Simulation summary

Crystal, Space group, System, Theory, Remark, Result
cubic ordered Mg0.75Zn0.25S, P-43m, -, PBEsol+D3(BJ), -, calculated largest spacing between adjacent energy levels near the Fermi level 2.978 eV; calculated ε(lowest unoccupied) − ε(highest occupied) 2.978 eV
rhombohedral magnesium zirconate, R3c, -, DFT-PBEsol, -, energy at which optical absorption first reaches 10 per micrometre 5.003 eV; optical reflectivity at a wavelength of 589 nm 13.21 %; real refractive index (589 nm) 2.142; extinction coefficient at 589 nm 0.000; real refractive index (193 nm) 2.344; extinction coefficient at 193 nm 1.545
cubic Nb4Co3IrPb4, P-43m, -, SevenNet-0 (machine-learned potential), -, "shear modulus (VRH average) 21.31 GPa; isotropic Young's modulus in the Voigt–Reuss–Hill (VRH) scheme 60.80 GPa; largest normal-mode wavenumber at the simulation cell's Brillouin-zone center 203.6 1/cm; E_mix (ref. NbIrPb and NbCoPb, both F-43m) 16.47 meV/atom; Poisson's ratio (Voigt–Reuss–Hill average) 0.427; longitudinal wave speed cL in a polycrystal 3.848 km/s"
tetragonal Mg2TaPt3 (101), P4/mmm, 11.1 Å film, DFT-HSE06, -, WF 4.2 eV
wurtzite cadmium sulfide, -, "S-site Ge (Ge(S)), 1 in 24", DFT-r2SCAN, -, a-axis length 4.153 Å; c 6.847 Å; mean distance between the dopant and its 4 nearest neighbours 2.659 Å; lattice volume change on a per-atom basis 0.680 %
tetragonal Mg4Ga2N, I41/amd, "neutral N interstitial (N(i)), 28-atom cell", BEEF-vdW, -, N(E) within ~0.4 eV of EF 0.200 states/eV per atom
monoclinic HfTaTi2Se8, Cm, "2D sheet, 1 layer", HSE12s, -, calculated band-gap energy 0.0 eV
tetragonal La2Ir3PdAl4, P-4m2, "Pd-site Cd (Cd(Pd)), 1 in 4", DFT-PBEsol, -, substitution energy 1.9 eV
orthorhombic Sr2AgGa4Ge3, C222, "Ga-site Si (Si(Ga)) (site 2 of 3), 1 in 12", optB88-vdW, doubtful: it includes the strain energy of another functional's geometry, substitution energy 0.7 eV
orthorhombic ditantalum silicide (100), Pnma, 6.7 Å film, DFT-HSE06, -, WF 3.5 eV
Ba2Cu3Se2O2, I4/mmm, "(100) surface, 8.0 Å film", vdW-DF2, doubtful, N(E) within ~0.2 eV of EF 0.240 states/eV per atom
orthorhombic CaTl2O4, Cmcm, -, DFT-HSE06, -, calculated largest spacing between adjacent energy levels near the Fermi level 1.070 eV; calculated ε(lowest unoccupied) − ε(highest occupied) 1.070 eV
tetragonal BaGa3Al4, P4/mmm, "Ba-site Ca (Ca(Ba)), 1 in 4", DFT-r2SCAN, -, substitution energy 0.6 eV
rhombohedral Ta2AlC, R3m, "neutral C vacancy (V(C)), 28-atom cell", DFT-r2SCAN, -, average outward displacement of the defect's nearest neighbors -0.020 Å; greatest distance moved by any host atom 0.047 Å
tetragonal Pd9Ag2Sn, P4/mmm, "neutral He in an interstitial position (He(i)), 24-atom cell, from the pure elements", DFT-r2SCAN, -, E_form 3.3 eV
rhombohedral Al2SnBr6, R3, -, PET-OMAD-S+D3(BJ) (machine-learned potential), -, cell volume per atom 30 Å³ per atom
hexagonal Ti2ZnN, P63/mmc, -, SOGGA, -, N(E) within ~0.4 eV of EF 0.552 states/eV per atom
monoclinic MgHf5N6 (010), C2/m, 9.5 Å film, DFT-PBEsol, -, calculated band-gap energy 0.0 eV
hexagonal Pt3In2, P63/mmc, "In-site Sb (Sb(In)) (site 3 of 3), 1 in 16", DFT-r2SCAN, -, N(E) within ~0.4 eV of EF 0.235 states/eV per atom
tetragonal MgAl2Se4, I-4, -, r2SCAN+rVV10, -, calculated largest spacing between adjacent energy levels near the Fermi level 3.342 eV; calculated ε(lowest unoccupied) − ε(highest occupied) 3.342 eV
monoclinic PbCd2ZnSe4 (010), Cm, 4.2 Å film, DFT-r2SCAN, -, surface formation energy 0.2 J/m2
stannite CZTS, -, "Cu-site Mn (Mn(Cu)), 1 in 8", DFT-r2SCAN, -, substitution energy -0.3 eV
Sr2GaSbP, P21/m, "(010) surface, 8.8 Å film", r2SCAN-L, -, E_vac − E_CBM 3.0 eV
monoclinic SrHfP2O8, C2/m, "P-site Ge (Ge(P)), 1 in 6", DFT-PBEsol, -, cell spin magnetic moment 1 μB; maximum atom-resolved spin moment 0.475 μB
cubic RuCoGaGe (110), F-43m, 10.4 Å film, DFT-PBEsol, -, N(E) within ~0.2 eV of EF 0.501 states/eV per atom
tetragonal LiMnSb, P4/nmm, "neutral Sb interstitial (Sb(i)), 24-atom cell", DFT-HSE06, doubtful, cell spin magnetic moment 1 μB
orthorhombic ordered SrAg2Sn0.5Ge1.5, C222, "Ag-site Pd (Pd(Ag)) (site 1 of 3), 1 in 12", DFT-PBEsol, -, N(E) within ~0.4 eV of EF 0.422 states/eV per atom
TiMnIrGe, F-43m, "(110) surface, 10.5 Å film", DFT-PBEsol, -, average nearest-neighbor distance ⟨dNN⟩ 2.524 Å; film thickness (nucleus to nucleus) 8.777 Å; closest atom–atom distance 2.477 Å
orthorhombic Ga4AlN4P, Imm2, "neutral P vacancy (V(P)), 50-atom cell", DFT-r2SCAN, -, N(E) within ~0.4 eV of EF 0.099 states/eV per atom
monoclinic LaAlSe3, C2/m, "Se-site I (I(Se)) (next to 2 Al), 1 in 18", DFT-r2SCAN, -, a-axis length 12.85 Å; b lattice parameter 9.429 Å; c 4.433 Å; mean distance between the dopant and its 2 nearest neighbours 3.138 Å; lattice volume change on a per-atom basis 0.802 %
tetragonal Sr2Au, I4/mcm, "Au-site Li (Li(Au)), 1 in 8", BEEF-vdW, doubtful: it includes the strain energy of another functional's geometry, substitution energy 1.7 eV
Ta8Zn, I4/mmm, -, DFT-r2SCAN, -, a-axis length 9.638 Å; c 3.419 Å